{"compound": "body-centered cubic Na(100) grown on CsCl-type TiRe(100)", "method": "r2SCAN+rVV10", "work of separation [J/m^2]": 1.78, "minimum atom–atom distance between film and substrate [Å]": 3.02, "contact potential [eV]": -2.13}
{"compound": "vertical MoSTe/BiTeCl heterostructure of monolayers", "method": "HSE06 with r2SCAN's spin-orbit shift", "remark": "unreliable, as it has next to no gap", "calculated energy gap of BiTeCl [eV]": 1.54, "calculated energy gap of MoSTe [eV]": 1.49}
{"compound": "orthorhombic La2ZnO4", "space_group": "Cmce, #64", "method": "r²SCAN", "calculated minimum direct band gap [eV]": 2.05}
{"compound": "trigonal ZrSe2(0001) grown on tetragonal AgGaS2(110)", "method": "r2SCAN+rVV10", "work of separation [J/m^2]": 0.229, "minimum atom–atom distance between film and substrate [Å]": 3.29, "interface dipole [eV]": 0.0394}
{"compound": "rhombohedral Sr2NBr(10-14)/cubic SrTiO3(110)", "method": "r2SCAN+rVV10 with HSE06 band edges", "barrier height for holes going from Sr2NBr to SrTiO3 [eV]": 2.67, "barrier height for electrons going from SrTiO3 to Sr2NBr [eV]": 2.21}
{"compound": "Fm-3m Pt(100) on P-1 HfZrO4(101) [baddeleyite (-101)]", "method": "r2SCAN+rVV10", "remark": "this method failed a lab check: work of separation", "work of separation [J/m^2]": 1.63}
{"compound": "hexagonal SrAg5(10-10) grown on cubic InP(100)", "method": "r2SCAN+rVV10", "remark": "this method failed a lab check: work of separation", "work of separation [J/m^2]": 1.53}
{"compound": "triclinic Sn5O2(PO4)2", "space_group": "P-1, #2", "method": "r²SCAN", "bulk modulus K [GPa]": 18}